Computed values

- tetragonal SrCoGa$_5$ in No. 123, Ba replacing Sr, substituted fraction x = 1/4: DFT-PBEsol density of states within about 0.4 eV of the Fermi energy 0.446 states/eV per atom
- hexagonal Sr$_2$AgPdNi$_7$Au in No. 187: DFT-r2SCAN density of states within about 0.4 eV of the Fermi energy 0.830 states/eV per atom, electron spin polarization in an energy window around E$_F$ -63.45 %, maximum local spin moment 0.592 μB, mixing energy relative to Sr$_2$AgPdAu$_8$ and Sr$_2$AgPdNi$_8$ in the P$\bar{6}$m2 structure 16.44 meV per atom
- hexagonal La$_6$RuSn$_2$ in No. 189, (10$\bar{1}$0) slab, 21.8 Å thick film: vdW-DF2 density of states within about 0.2 eV of the Fermi energy 1.225 states/eV per atom
- Zr2O in P-31m, neutral O vacancy (site 1 of 2), 27-atom cell: DFT-r2SCAN (remark: doubtful: the average over energy may be far from the value at the Fermi level itself, and can even change the other way) density of states within about 0.4 eV of the Fermi energy 0.468 states/eV per atom
- orthorhombic La$_2$CrFeB$_8$ in No. 38: TPSS net spin moment 0.16 μ_B/atom
- LaScIn in P4/nmm, (100) surface, 9.4 Å film: DFT-HSE06 (remark: doubtful: it includes the strain energy of another functional's geometry) surface formation energy 1.06 J m-2
- W$_5$As$_4$, (110) slab, roughly 14 angstroms thick: rVV10 density of states within about 0.2 eV of the Fermi energy 0.575 states/eV per atom
- tetragonal ZrAg$_4$ in No. 87, (110) slab, 9.2 Å thick film: DFT-PBEsol computed E$_{gap}$ 0.00 eV
- tetragonal Ti$_2$NbGe$_2$ in No. 127, (100) slab, 6.8 Å thick film: DFT-r2SCAN density of states within about 0.2 eV of the Fermi energy 0.901 states/eV per atom
- triclinic Pd$_{13}$Si$_2$ in No. 2, (100) slab, 9.7 Å thick film: DFT-HSE06 computed E$_{gap}$ 0.00 eV
- MoMnFeGa in F-43m: HISS (remark: doubtful) computed minimum direct band gap 0.886 eV
- cubic Nb$_6$NiAu in No. 200, neutral Nb monovacancy, 32-atom supercell, elemental reference states: DFT-r2SCAN ΔE$_f$ 2.16 eV
- Co5GeSi4 in P4/m, (110) surface, 4.5 Å film: DFT-r2SCAN avg. NN distance r$_{NN}$ 2.294 Å, film thickness measured between the outermost atomic centers 3.645 Å, smallest interatomic separation 2.255 Å
- triclinic Y$_6$Mn$_2$Al$_2$PS$_{13}$ in No. 1: evGW0@r2SCAN (remark: not the ground state; doubtful) computed maximum bandgap in the neighbourhood of the Fermi energy 1.383 eV, computed energy gap between occupied and unoccupied states 0.970 eV
- orthorhombic Y$_5$Ir$_2$Sb in No. 69: BEEF-vdW density of states within about 0.4 eV of the Fermi energy 0.885 states/eV per atom
- Fr2PtH4 in I4/mmm, neutral Pt vacancy, 28-atom cell, from the pure elements: DFT-PBEsol ΔE$_f$ 4.40 eV
- rhombohedral BaIrRh$_2$In$_4$ in No. 166: DFT-PBEsol bulk modulus K 77 GPa
- tetragonal Sr$_2$CaCu$_2$ in No. 127, neutral interstitial Ar, 30-atom supercell: DFT-r2SCAN density of states within about 0.4 eV of the Fermi energy 0.663 states/eV per atom
- H-phase Ti$_2$AlC, Zn replacing Ti, substituted fraction x = 1/16: vdW-DF3-opt2 density of states within about 0.4 eV of the Fermi energy 0.480 states/eV per atom
- Pd5ZnBi in P4/mmm, Sb substituting for Bi, 1 in 4: vdW-DF-C09 (remark: doubtful: it includes the strain energy of another functional's geometry) substitution energy -0.56 eV
- Sc2Ir6B in Fm-3m, (111) surface, 4.6 Å film: DFT-r2SCAN avg. NN distance r$_{NN}$ 2.236 Å, film thickness measured between the outermost atomic centers 2.628 Å, smallest interatomic separation 2.077 Å
- monoclinic Mg$_5$P$_8$ in No. 12, Be replacing Mg (site 3 of 3), substituted fraction x = 1/20: mBEEF (remark: doubtful: it includes the strain energy of another functional's geometry) substitution energy 2.03 eV
- monoclinic Y$_8$IrZn$_2$ in No. 12, (110) slab, 9.6 Å thick film: DFT-HSE06 density of states within about 0.2 eV of the Fermi energy 0.818 states/eV per atom
- EuZn2Ga2 in P4/nmm: DFT-PBEsol (remark: doubtful) density of states within about 0.4 eV of the Fermi energy 1.543 states/eV per atom